Simulation summary

PbLaBi3Si3O13 (P63) by r2SCAN meta-GGA => total magnetic moment per atom 0.0 μB per atom
PtHf5Sn6S24 (P-31m) by rev-vdW-DF2 => total magnetic moment per atom 0.0 μB per atom
Al3O3(PO4) (R3m) by r2SCAN meta-GGA => mass density 3.34 g/cc, ΔE vs. competing phases 18 meV atom⁻¹, E_coh per atom 6.14 eV per atom
Ge2SeS (Pmc21) by r2SCAN meta-GGA => elastic shear modulus 17 GPa, Young's modulus of elasticity 42 GPa